crystal; method; remark; reaction energy with each species adsorbed separately [eV]
isomerization of cyclic C(C)CCHCHCH(ads) to CCHCHCHCC(ads) over Al/Sc-terminated Al3Sc (111); optB88-vdW//rev-vdW-DF2; not checked against measurements; 0.46
dissociation of adsorbed CH3NH2 into adsorbed CH3NH and H on the Co/Si-terminated CoSi(100) surface; rev-vdW-DF2; not checked against measurements; 0.06